Calculated properties

crystal, symmetry, functional, r2SCAN Reuss-averaged bulk modulus at 300 K [GPa]
shandite-type Rh3Tl2S2, -, "r2SCAN+rVV10, Reuss's bound at 300 K", 91.8
wurtz-stannite Ag2CdGeS4, -, "r2SCAN, Reuss's bound at 300 K", 56.7
Zr3NbC4, "R-3m, no. 166", "r2SCAN, Reuss's bound at 300 K", 242.2